Computed values

Calculations on Ca₃VRuO₇ (I4mm) with r²SCAN yield a calculated gap between filled and empty bands at the mesh's k-points, which can be wider than the band gap (0 if under 0.1 eV) of 0.00 eV. With GGA-PBE, we obtain for Ta4Ni2B (Fd-3m) a calculated gap between filled and empty bands at the mesh's k-points, which can be wider than the band gap (0 if under 0.1 eV) of 0.00 eV. Calculations on Er₄PrNi₃Al₁₂ (R-3m) with GGA-PBE (remark: 4f levels left out) yield a calculated gap between filled and empty bands at the mesh's k-points, which can be wider than the band gap (0 if under 0.1 eV) of 0.00 eV. Calculations on Cu₂Cr₃GaO₈ (R-3m) with r²SCAN yield a calculated gap between filled and empty bands at the mesh's k-points, which can be wider than the band gap (0 if under 0.1 eV) of 0.00 eV.